Simulation summary

Compound & Functional & Energy from the start [eV] \\
\hline
Si: silicon with 1 C added and 3 Si removed, in charge state −2, structure 4d43b2 & PBEsol & -2.31 \\